DFT results

Task: estimate the r2SCAN+rVV10 result for initially bare Rh(100), after adsorbing 7.0 I per nm² (1.15 nm² cell) (remark: its electronic state is in doubt; r2SCAN+rVV10's magnetism here may be an artefact).
Answer: broken backbonds per supercell 0

Q: What does r2SCAN+rVV10 give for H-terminated 4H-SiC(0001̄) (one H per top C) with 1.0 H per nm² replaced by Cl (0.98 nm² cell) (remark: on the hexagonally stacked one of this polytype's two terraces)?
A: The broken backbonds per supercell is 0.

Q: What does r2SCAN+rVV10 give for bare GaAs(110) following oxygen adsorption, 2.2 × 10¹⁴ cm⁻² O added (1.35 nm² cell) (remark: a rebuilt layer, which a real surface needn't reach)?
A: The broken backbonds per supercell is 3.

Q: What does r2SCAN+rVV10 give for an otherwise bare Y₂O₃(111) slab in the bixbyite structure carrying 3.1 adsorbed HBr per nm² (1.94 nm² cell) (remark: a rebuilt layer, which a real surface needn't reach)?
A: The broken backbonds per supercell is 2.